First-principles data

| Crystal | System | Theory | Remark | Highest overall climb for the wall to pass the defect (easier direction) [eV] | Highest overall climb for the wall to pass the defect (harder direction) [eV] |
|---|---|---|---|---|---|
| aluminum replacing hafnium paired with a vacancy of oxygen at the 180-degree domain wall on (100) in polar orthorhombic (Pca21) Hf₀.₅Zr₀.₅O₂ | wall retaining the tetragonal pattern and polar-layer alignment and moving with O kept inside its cation tetrahedron, layer-by-layer cation order along [001], q = +1, defect at reduced coordinates (0, 0, 0) and (0.25, -0.25, -0.25) of the nonpolar parent structure, 3-fold oxygen site, 51 Å² of wall per defect | r²SCAN+rVV10 | not checked against measurements; the wall slides freely from some places; the fixed cell favours places midway through a step; depends on the cell's width; uncorrected for its images' field, which can attract the wall | 0.751 | 1.185 |
| La in place of Hf paired with a vacancy of O at the 180° domain wall on (100) in polar orthorhombic (Pca21) HfO2 | with the tetragonal pattern kept and the polar layers in register, charge +1, defect at (0, 0, 0) and (0.25, -0.25, -0.25) of the non-polar parent's cell, 3-fold O site, one defect per 51 Å² of wall, wall moving with oxygen staying in its cation tetrahedron | PBEsol on r²SCAN+rVV10 geometries | not checked against measurements; the wall slides freely from some places; the fixed cell favours places midway through a step; depends on the cell's width; uncorrected for its images' field, which can attract the wall | 0.480 | 1.265 |